HSE06 run on Cd₂SnO₄ (cadmium stannate), film with its surfaces parallel to the (010) planes, thickness ≈ 10 Å finished: calculated smallest direct gap = 2.081 eV
PBE run on PbGeCSi [R3m, #160] finished: density of states within about 0.2 eV of the Fermi level = 0.091 states/eV per atom